DFT results

NASICON-type AgO$_{12}$P$_3$Ti$_2$, (10$\bar{1}$4)-oriented surface, O-terminated, with TiO beneath
functional: r²SCAN
computed gap at face: 1.78 eV

Ga$_2$O$_4$Sr [No. 14], Va$_{\mathrm{Ga}}$ defect, site 4e at 0.3 0.59 0.89
functional: r2SCAN with HSE06 band edges
transition level above valence band (+3/+2): 1.44 eV
transition level below conduction band (+3/+2): 3.49 eV
transition level above valence band (+2/+1): 1.54 eV
transition level below conduction band (+2/+1): 3.39 eV
transition level above valence band (+1/0): 1.93 eV
transition level below conduction band (+1/0): 3.00 eV

ClO$_3$SbTe [No. 62]
functional: r2SCAN+rVV10
exfoliation energy: 36.7 meV/Å²
exfoliation energy: 119 meV/atom
layer ionisation energy: 6.64 eV

I$_3$Sc [No. 148], I$_{\mathrm{i}}$ defect
functional: HSE06
remark: further charges may be stable
transition level above valence band (+1/-1): 1.46 eV
transition level below conduction band (+1/-1): 1.58 eV